Simulation summary

[r2SCAN+rVV10] Sr2NiMoO6 in I4/m, +2% uniaxial strain along [100]: magnetic moment per atom = 0.20 μB per atom
[DFT (PBE)] MnY2Se4 in Fd-3m: magnetic moment per atom = 0.71 μB per atom
[DFT (PBE)] SnCoCu2Se4 in C2: magnetic moment per atom = 0.00 μB per atom
[DFT-LDA] FeBi2Se4, sheet, +1.5% biaxial strain in its plane: magnetic moment per atom = 0.56 μB per atom
[DFT-LDA] hexagonal close-packed Ni: magnetic moment per atom = 0.59 μB per atom [measured: Ni (fcc, Fm-3m): saturation moment per atom = 0.6 μB]
[DFT (PBEsol)] VRbBr3 in P6_3/mmc, lattice fixed to that of RbVCl3 (remark: doubtful: the run may have ended in a false, metastable or unconverged electronic or spin state): magnetic moment per atom = 0.48 μB per atom
[DFT (PBE)] SnVSe3S, atomically thin sheet: magnetic moment per atom = 0.15 μB per atom
[DFT (PBE)] Co6FeMn in P4/mmm: magnetic moment per atom = 1.40 μB per atom
[r2SCAN meta-GGA] CeB6 in Pm-3m, +1% uniaxial strain along [111]: magnetic moment per atom = 0.13 μB per atom
[DFT (PBE)] NiCo5Nb2Ti2 in P4/mmm, ε = +1.5% along [110], all other strain components zero: magnetic moment per atom = 0.41 μB per atom
[WC] pyrophanite (TiMnO3) (remark: not the ground state): magnetic moment per atom = 1.00 μB per atom
[r2SCAN meta-GGA] TaTiO4 in P-4m2, at 8 GPa: magnetic moment per atom = 0.16 μB per atom
[rSCAN] FeBi2LaO6 in R3: magnetic moment per atom = 0.50 μB per atom
[rVV10] In3Au3Co2 in P3m1: magnetic moment per atom = 0.37 μB per atom
[DFT (PBE)] beta-Co: magnetic moment per atom = 1.60 μB per atom [measured: saturation moment per atom = 1.7 μB (fcc, approximate value)]
[DFT (PBEsol)] Co3Ni4Cu3 in P3m1, -3% biaxial strain in the (0001) plane: magnetic moment per atom = 0.65 μB per atom